Simulation summary

crystal; space group; case; functional; atomic volume [Å³/atom]
CsNaLi6Si8O20; P1, triclinic; NM calculation; r2SCAN+rVV10; 13
CaSnSe2; I41/amd, tetragonal; -; r2SCAN+rVV10; 26
KTi4O3N2; P-6m2; -; r2SCAN+rVV10; 11
CdIn4As4Te; C2/m, monoclinic; -; r2SCAN+rVV10; 29